Computed values

formula	space group	case	method	remark	result
orthorhombic TiRh2CuAl8	Cmmm, #65	-	GGA-PBE	-	electronic density of states near the Fermi level (within about 0.4 eV) 0.385 states/eV per atom
Hf2Ti5N7	C2/m	C2/m order with 52% unlike pairs	WC	-	electronic density of states near the Fermi level (within about 0.4 eV) 0.417 states/eV per atom
monoclinic NbW3Se4Te4	Pm, #6	+1.5% shear strain between [010] and [100]	r2SCAN+rVV10	doubtful	electronic density of states near the Fermi level (within about 0.4 eV) 0.298 states/eV per atom
B27 titanium monosilicide	-	-	vdW-DF-cx	doubtful: the average over energy may be far from the value at the Fermi level itself, and can even change the other way	electronic density of states near the Fermi level (within about 0.4 eV) 0.405 states/eV per atom
cubic NiSe2 (nickel diselenide)	Pa-3, #205	+3% biaxial strain in the (111) plane	GGA-PBEsol	-	electronic density of states near the Fermi level (within about 0.4 eV) 0.631 states/eV per atom; E_strain 16.02 meV atom⁻¹; direction-averaged in-plane stress σip (positive for tension) 4.817 GPa
monoclinic CoZnO2	Cm, #8	-3% biaxial strain in the (001) plane	BLYP	-	electronic density of states near the Fermi level (within about 0.4 eV) 0.377 states/eV per atom; electron spin polarization in an energy window around EF -94.58 %; maximum site-projected spin moment 2.561 μ_B; E_strain 9.936 meV atom⁻¹; direction-averaged in-plane stress σip (positive for tension) -4.440 GPa
monoclinic TiSiGe	C2/m, #12	+1.2% biaxial strain in the (001) plane	GGA-PBEsol	-	electronic density of states near the Fermi level (within about 0.4 eV) 0.351 states/eV per atom; E_strain 2.785 meV atom⁻¹; direction-averaged in-plane stress σip (positive for tension) 2.846 GPa
WMoN2	P3m1	-	GGA-PBEsol	-	electronic density of states near the Fermi level (within about 0.4 eV) 0.398 states/eV per atom
orthorhombic NiAs (nickel monoarsenide)	Cmc2_1, #36	-	vdW-DF2	doubtful	electronic density of states near the Fermi level (within about 0.4 eV) 0.698 states/eV per atom
monoclinic Hf5Zr2N7	C2/m, #12	at 9 GPa	LDA	-	electronic density of states near the Fermi level (within about 0.4 eV) 0.297 states/eV per atom
tetragonal PdPt2Ni9	P4/mmm, #123	-	r²SCAN	-	electronic density of states near the Fermi level (within about 0.4 eV) 1.261 states/eV per atom; electron spin polarization in an energy window around EF -74.48 %; maximum site-projected spin moment 0.877 μ_B
HfZr2NbO8	Pmm2	+1.6% uniaxial strain along [001]	GGA-PBEsol	doubtful	electronic density of states near the Fermi level (within about 0.4 eV) 0.261 states/eV per atom